Simulation summary

| Formula | Space group | System | Functional | Remark | Highest phonon wavenumber at q = 0 (without LO–TO splitting) [cm⁻¹] |
|---|---|---|---|---|---|
| CRb | No. 189 | in the unit cell of CsC | PBEsol | without LO-TO splitting | 1818 |